Computed values

1. gallium(III) nitride, Al_Ga–C_N pair: HSE06 metastable (3+/2+) level relative to the valence band maximum 0.81 eV, metastable (3+/2+) level's depth below the conduction band minimum 2.39 eV, metastable (1+/0) level relative to the valence band maximum 0.14 eV, metastable (1+/0) level's depth below the conduction band minimum 3.06 eV
2. o-hafnium dioxide [Pca2_1], Si_Hf–Ta_Hf pair: PBE0 (remark: some electrons of Si_Hf–Ta_Hf(-4) may be the host's own; the host may rearrange around Si_Hf–Ta_Hf(-4)) metastable (4-/5-) level relative to the valence band maximum 6.13 eV
3. alpha-aluminium oxide [R-3c], Ca_Al–F_O pair: r²SCAN metastable (1-/2-) level relative to the valence band maximum 6.47 eV
4. α-quartz silicon dioxide [P3_221], As_Si–As_Si pair: HSE06 (remark: the host may rearrange around As_Si–As_Si(-2)) metastable (1-/2-) level relative to the valence band maximum 4.79 eV, metastable (1-/2-) level's depth below the conduction band minimum 2.99 eV
5. monoclinic HZO [Pc], Al_Hf–Sr_Hf pair, chemically ordered alloy: HSE06 (remark: the host may rearrange around Al_Hf–Sr_Hf(-1)) metastable (1-/2-) level relative to the valence band maximum 2.19 eV, metastable (1-/2-) level's depth below the conduction band minimum 3.39 eV
6. zinc-blende GeSi [F-43m], Sn_Ge–H_i pair, chemically ordered alloy: r²SCAN metastable (0/1-) level relative to the valence band maximum 0.20 eV
7. monoclinic IGZO [P2/m], V_Ga–H_i pair, chemically ordered alloy: PBE0 metastable (1-/2-) level relative to the valence band maximum 1.63 eV
8. tetragonal rutile stannic oxide, N_O–Ta_Sn pair: HSE06 (remark: N_O–Ta_Sn(+6) may not be converged; the host may rearrange around N_O–Ta_Sn(+6)) metastable (6+/5+) level relative to the valence band maximum 1.15 eV, metastable (6+/5+) level's depth below the conduction band minimum 1.69 eV
9. anatase TiO2 [I41/amd], N on O's site: r²SCAN metastable (0/1-) level relative to the valence band maximum 0.99 eV
10. cubic Sc2O3 [Ia-3], F on O's site next to Si on Sc's site: r²SCAN metastable (2+/1+) level relative to the valence band maximum 4.05 eV, metastable (1+/0) level relative to the valence band maximum 3.81 eV, metastable (0/1-) level relative to the valence band maximum 4.46 eV, metastable (1-/2-) level relative to the valence band maximum 4.46 eV
11. magnesia, Ga_Mg–Ti_Mg pair: r²SCAN metastable (1+/0) level relative to the valence band maximum 4.61 eV, metastable (0/1-) level relative to the valence band maximum 4.89 eV
12. monoclinic ZrO2 [P21/c], Ca on Zr's site next to Nb on Zr's site: r²SCAN (remark: the host may rearrange around Ca_Zr–Nb_Zr(+1)) metastable (1+/0) level relative to the valence band maximum 0.54 eV
13. zinc telluride, Al_Zn–Al_Zn pair: HSE06 metastable (2+/1+) level relative to the valence band maximum 2.17 eV, metastable (2+/1+) level's depth below the conduction band minimum 0.07 eV, metastable (1+/0) level relative to the valence band maximum 1.31 eV, metastable (1+/0) level's depth below the conduction band minimum 0.93 eV
14. sinoite (disilicon dinitride oxide), Al_Si–V_O pair: HSE06 metastable (1+/0) level relative to the valence band maximum 2.16 eV, metastable (1+/0) level's depth below the conduction band minimum 4.44 eV, metastable (0/1-) level relative to the valence band maximum 2.09 eV, metastable (0/1-) level's depth below the conduction band minimum 4.52 eV
15. monoclinic gallia, C_O–Zr_Ga pair: HSE06 (remark: C_O–Zr_Ga(+4) has rearranged away from the named sites; C_O–Zr_Ga(+4) may not be converged) metastable (4+/3+) level relative to the valence band maximum 2.31 eV, metastable (4+/3+) level's depth below the conduction band minimum 1.88 eV
16. β-silicon nitride [P6_3/m], B_Si–P_Si pair: PBE0 metastable (2-/3-) level relative to the valence band maximum 6.02 eV
17. 4H-silicon carbide, S_C–F_i pair: HSE06 metastable (3+/2+) level relative to the valence band maximum 1.20 eV, metastable (3+/2+) level's depth below the conduction band minimum 1.94 eV
18. hexagonal lanthanum(III) oxide, Sr_La–V_La pair: r²SCAN (remark: the host may rearrange around Sr_La–v_La(0)) metastable (0/1-) level relative to the valence band maximum 0.60 eV
19. zircon-type ZrSiO4, H_i–H_i pair: HSE06 metastable (1-/2-) level relative to the valence band maximum 5.05 eV, metastable (1-/2-) level's depth below the conduction band minimum 1.40 eV
20. cubic yttrium(III) oxide, Al_Y–O_i pair: PBE0 metastable (2+/1+) level relative to the valence band maximum 1.43 eV, metastable (1+/0) level relative to the valence band maximum 1.38 eV
21. gallium(III) arsenide, O_As–V_As pair: r²SCAN (remark: the host may rearrange around O_As–v_As(0); O_As–v_As can rearrange into a lower defect) metastable (1+/0) level relative to the valence band maximum 0.15 eV, metastable (0/1-) level relative to the valence band maximum 1.00 eV